{"formula": "monoclinic HfO2", "sg": "P21/c", "case": "Te on O's site, in its lowest form at each charge", "xc": "HSE06", "remark": "not checked against measurements", "E_f(strained) − E_f(unstrained) for q = +2 at EF = E_VBM, hydrostatic ΔV/V0 = -1.5% [meV]": 272, "E_f(strained) − E_f(unstrained) for q = +2 at EF = E_VBM, hydrostatic ΔV/V0 = +1.5% [meV]": -314, "ΔE_form (-2% biaxial strain, (001) plane, q = +2, EF at VBM) [meV]": 698, "ΔE_form (+2% biaxial strain, (001) plane, q = +2, EF at VBM) [meV]": -799, "strain-induced shift in formation energy for charge state q = +2 with EF at the valence band maximum, uniaxial stress along [100], ε = -1% [meV]": 69, "strain-induced shift in formation energy for charge state q = +2 with EF at the valence band maximum, uniaxial stress along [100], ε = +1% [meV]": -84}
{"formula": "diamond cubic Si", "case": "substitutional Nb dopant, in its lowest form at each charge", "xc": "HSE06", "E_f(strained) − E_f(unstrained) for q = +1 at EF = E_VBM, hydrostatic ΔV/V0 = -1.5% [meV]": -2, "E_f(strained) − E_f(unstrained) for q = +1 at EF = E_VBM, hydrostatic ΔV/V0 = +1.5% [meV]": -4, "strain-induced change in formation energy of the defect in charge state +1 with the Fermi level at the valence band maximum, most favourable orientation, (001) biaxial strain of -2% [meV]": 54, "strain-induced change in formation energy of the defect in charge state +1 with the Fermi level at the valence band maximum, most favourable orientation, (001) biaxial strain of +2% [meV]": 128, "formation enthalpy change of the defect in charge state +1 with uniaxial loading along [110] to -1% strain, preferred orientation, Fermi energy at the valence-band edge [meV]": 9, "formation enthalpy change of the defect in charge state +1 with uniaxial loading along [110] to +1% strain, preferred orientation, Fermi energy at the valence-band edge [meV]": -21}
{"formula": "3C-SiC", "sg": "F-43m", "case": "P on Si's site next to a vacancy of C, in its lowest form at each charge", "xc": "HSE06", "remark": "not checked against measurements", "E_f(strained) − E_f(unstrained) for q = +2 at EF = E_VBM, hydrostatic ΔV/V0 = -1.5% [meV]": -41, "E_f(strained) − E_f(unstrained) for q = +2 at EF = E_VBM, hydrostatic ΔV/V0 = +1.5% [meV]": 29, "strain-induced change in formation energy of the defect in charge state +2 with the Fermi level at the valence band maximum, most favourable orientation, (001) biaxial strain of -2% [meV]": 20, "strain-induced change in formation energy of the defect in charge state +2 with the Fermi level at the valence band maximum, most favourable orientation, (001) biaxial strain of +2% [meV]": 300, "formation enthalpy change of the defect in charge state +2 with uniaxial loading along [110] to -1% strain, preferred orientation, Fermi energy at the valence-band edge [meV]": 67, "formation enthalpy change of the defect in charge state +2 with uniaxial loading along [110] to +1% strain, preferred orientation, Fermi energy at the valence-band edge [meV]": 43}